Computed values

r2SCAN run on a regular Hf-O bond near the interface of HfO2 on Si(001), 1.7 Å into the amorphous HfO2 from interface 1, the upper (001) face of Si against HfO2, total charge 0, reaction: among the atoms of Hf-O + H2O, a step that breaks Si-O, Hf-O and O-H and forms Si-O, Si-O and O-H (remark: one path at one site in one model; a more direct path may be much lower; more than one step, with one saddle converged; not checked against measurements) finished: energy of the transition state relative to the neutral site alone and H2O in the gas = 1.73 eV
r2SCAN run on an O vacancy near the interface of SiO2 on the polar faces of Al0.25Ga0.75N, 1.1 Å into the amorphous SiO2 from interface 2, the N face, (000-1), of Al0.25Ga0.75N against SiO2, total charge 0, reaction: Si-Si + H2O → Si-OH + H-Si (remark: one path at one site in one model; the bonds that change differ from those named; an end point may not be fully relaxed; more than one step, with one saddle converged; not checked against measurements) finished: energy of the transition state relative to the neutral site alone and H2O in the gas = 1.32 eV